Simulation summary

crystal; space group; method; result
Zr5CuSb3; No. 193; r²SCAN; resistivity times mean free path along worst axis 41.6 ×10⁻¹⁶ Ω m²
Zn2(TeO3)F2; No. 62; r²SCAN; distance to the next valence band 0.00 eV